* GdPtSb (F-43m): r2SCAN shifted to the HSE06 gap direct absorption at 589 nm 30 per μm, efficiency of an ideal solar cell 0.5 μm thick by direct absorption 24.1 %
* pyrite-type RuTe₂: r2SCAN shifted to the HSE06 gap direct absorption at 589 nm 5.8 per μm, efficiency of an ideal solar cell 0.5 μm thick by direct absorption 16.1 %
* Ca₂MnH₆ (Fm-3m, No. 225): r2SCAN shifted to the HSE06 gap direct absorption at 589 nm 0.00 per μm, efficiency of an ideal solar cell 0.5 μm thick by direct absorption 3.0 %
* Sr₆UO₈ (Fm-3m, No. 225): r2SCAN+U shifted to the HSE06 gap direct absorption at 589 nm 0.72 per μm, efficiency of an ideal solar cell 0.5 μm thick by direct absorption 16.1 %
* HfCrFeAl (F-43m, No. 216): r2SCAN shifted to the HSE06 gap direct absorption at 589 nm 12 per μm, efficiency of an ideal solar cell 0.5 μm thick by direct absorption 18.9 %
* Cs₂Pb₂O₃ (I2₁3, No. 199): r2SCAN+rVV10 shifted to the HSE06 gap direct absorption at 589 nm 0.00 per μm, efficiency of an ideal solar cell 0.5 μm thick by direct absorption 12.6 %
* Tb₂Ru₂O₇ pyrochlore: r2SCAN shifted to the HSE06 gap direct absorption at 589 nm 10 per μm, efficiency of an ideal solar cell 0.5 μm thick by direct absorption 21.4 %
* K₂FeIO₆ (Fm-3m, No. 225): r2SCAN shifted to the HSE06 gap direct absorption at 589 nm 0.00 per μm, efficiency of an ideal solar cell 0.5 μm thick by direct absorption 11.3 %
* Cs₂OsCl₆ (Fm-3m, No. 225): r2SCAN+rVV10 shifted to the HSE06 gap direct absorption at 589 nm 0.00 per μm, efficiency of an ideal solar cell 0.5 μm thick by direct absorption 10.1 %
* RbAmO₃ (Pm-3m, No. 221): r2SCAN shifted to the HSE06 gap direct absorption at 589 nm 0.00 per μm, efficiency of an ideal solar cell 0.5 μm thick by direct absorption 11.6 %
* sillenite Bi₁₂CoO₂₀: r2SCAN+U shifted to the HSE06 gap direct absorption at 589 nm 0.00 per μm, efficiency of an ideal solar cell 0.5 μm thick by direct absorption 15.2 %
* cubic Ag₃PO₄: r2SCAN shifted to the HSE06 gap direct absorption at 589 nm 0.38 per μm, efficiency of an ideal solar cell 0.5 μm thick by direct absorption 9.0 %
* MgCd3O4 (P-43m): r2SCAN shifted to the HSE06 gap direct absorption at 589 nm 7.4 per μm, efficiency of an ideal solar cell 0.5 μm thick by direct absorption 25.9 %
* β-Cu₇PSe₆: r2SCAN shifted to the HSE06 gap direct absorption at 589 nm 8.4 per μm, efficiency of an ideal solar cell 0.5 μm thick by direct absorption 20.1 %
* Ba2TaWO6 (Fm-3m): r2SCAN+U shifted to the HSE06 gap direct absorption at 589 nm 0.12 per μm, efficiency of an ideal solar cell 0.5 μm thick by direct absorption 5.3 %
* Dy₃Cu₃Sb₄ (I-43d, No. 220): r2SCAN shifted to the HSE06 gap direct absorption at 589 nm 57 per μm, efficiency of an ideal solar cell 0.5 μm thick by direct absorption 16.9 %
* Ca₈PtN₄ (F-43m, No. 216): r2SCAN shifted to the HSE06 gap direct absorption at 589 nm 2.5 per μm, efficiency of an ideal solar cell 0.5 μm thick by direct absorption 23.1 %
* Cs2RuCl6 (Fm-3m): r2SCAN+rVV10 shifted to the HSE06 gap direct absorption at 589 nm 0.051 per μm, efficiency of an ideal solar cell 0.5 μm thick by direct absorption 10.4 %
* Rb₂PbBr₆ (Fm-3m, No. 225): r2SCAN+rVV10 shifted to the HSE06 gap direct absorption at 589 nm 8.5 per μm, efficiency of an ideal solar cell 0.5 μm thick by direct absorption 19.6 %
* D03 V₃Ga: r2SCAN shifted to the HSE06 gap direct absorption at 589 nm 66 per μm, efficiency of an ideal solar cell 0.5 μm thick by direct absorption 25.8 %
* MoFeGe (F-43m): r2SCAN shifted to the HSE06 gap direct absorption at 589 nm 110 per μm, efficiency of an ideal solar cell 0.5 μm thick by direct absorption 8.8 %
* thiospinel MgCr₂S₄: r2SCAN shifted to the HSE06 gap direct absorption at 589 nm 0.00 per μm, efficiency of an ideal solar cell 0.5 μm thick by direct absorption 4.7 %
* Cs₂PbBr₆ (Fm-3m, No. 225): r2SCAN+rVV10 shifted to the HSE06 gap direct absorption at 589 nm 8.0 per μm, efficiency of an ideal solar cell 0.5 μm thick by direct absorption 22.4 %
* Tl2AgIrCl6 (Fm-3m): r2SCAN+rVV10 shifted to the HSE06 gap direct absorption at 589 nm 0.00 per μm, efficiency of an ideal solar cell 0.5 μm thick by direct absorption 2.9 %